GaAl3N4 (C2/m); RPA@r2SCAN; ΔHf -1.12 eV atom⁻¹
Zr5AlC2 (P-6m2); OFR2 (remark: doubtful: it includes the strain energy of another functional's geometry); ΔHf -0.65 eV atom⁻¹
Al2RuZr (No. 216); PET-MAD-S 1.6 (machine-learned potential); ΔHf -0.58 eV atom⁻¹
MnRhSnTi (No. 216); PET-OMat-S (machine-learned potential); ΔHf -0.45 eV atom⁻¹
PdCu4Sn (F-43m); SCAN; ΔHf -0.05 eV atom⁻¹
B8CdMg3 (No. 191); r2SCAN+D4 (remark: doubtful: it includes the strain energy of another functional's geometry); ΔHf -0.02 eV atom⁻¹
CaZnGa3 (I-4m2); PET-OMat-S (machine-learned potential); ΔHf -0.37 eV atom⁻¹
Hf2Nb5VS12 (P1); GGA-PBEsol; ΔHf -1.16 eV atom⁻¹
H6NaRuSc (No. 216); TM; ΔHf -0.45 eV atom⁻¹
Li2GeSe3 (Imm2); HSE; ΔHf -0.87 eV atom⁻¹
BCK (No. 187); PET-OMAD-S (machine-learned potential); ΔHf 0.18 eV atom⁻¹
As4GeSiSn2 (No. 121); PET-MAD-S 1.6 (machine-learned potential); ΔHf 0.19 eV atom⁻¹